DFT (PBEsol) gives CoGaAl2 in Cmcm a lowest optical phonon at the zone centre (negative if imaginary) of 94.43 cm⁻¹, an electron-phonon coupling constant λ of 0.284 and an electrons' mean free path at 300 K of 8.969 nm.
r²SCAN+D3(BJ)-ATM gives PdCsBr3 in C2/m ((100) biaxial strain, ε = +3%) a lowest optical phonon at the zone centre (negative if imaginary) of 22.72 cm⁻¹, a mean electronic relative permittivity of 3.561 and a long-wavelength refractive index (mean over directions) of 1.887.